Calculated properties

LuAsO4 (P4/nbm) | r2SCAN | heat of formation -2.57 eV per atom
InAg2 (C2/c) | r2SCAN | heat of formation -0.04 eV per atom
MgSrBa (F-43m) | PBEsol (remark: doubtful: two programs disagree under PBEsol) | resistivity ρ at 300 K 87.9 μΩ cm
Ta2V5 (I4/mmm), on the lattice of Ta2Nb5 | r2SCAN | mean nearest-neighbour distance 2.822 Å | avg. NN distance at the V site (8 neighbors) 2.815 Å
Rb2Cs2OI2 (I4/mmm) | r2SCAN (remark: doubtful) | hole conductivity effective mass (directional harmonic mean) 1.574 m₀
Cd3BeS4 (P-43m), (001) biaxial strain, ε = +1% | r2SCAN+D3(BJ)-ATM (remark: without LO-TO splitting) | highest Γ-point phonon frequency 459 1/cm
Cs2MnI5Br (I4mm) | PBEsol | heat of formation -1.12 eV per atom
YScIn2N4 (P2/m), +2.4% biaxial strain in the (001) plane | TM | V/N 13.3 Å3/atom
ordered Co2Si0.5Ge0.5 (P4/mmm) | r2SCAN | electronic density of states near the Fermi level (within about 0.4 eV) 1.036 states/eV per atom
ordered Hg0.5Zn0.5Se0.875S0.125 (P1) | r2SCAN | CBM effective mass 0.06 m₀
AlRu3NbTi (Amm2) | r2SCAN+SOC | calculated bandgap energy 0.00 eV
Ga4Mg2Ca (I4/mmm) | PET-MAD-S 1.6 (machine-learned potential) | lowest ω_opt(Γ) (< 0 if imaginary) -52.66 1/cm